Calculated properties

r²SCAN with independent particles and HSE06's gap gives 1:2 ordered perovskite barium calcium niobate (gap: HSE06, wavelength: 589, thickness: 500) a difference in optical absorption threshold between polarizations of 0.05 eV, an optical absorption coefficient α at 589 nm of 0.00 per μm, a theoretical maximum solar cell efficiency for a film 500 nm thick of 0.0 %, a high-frequency dielectric constant ε_∞ in the independent-particle approximation of 4.27 and a V_d of 30.0.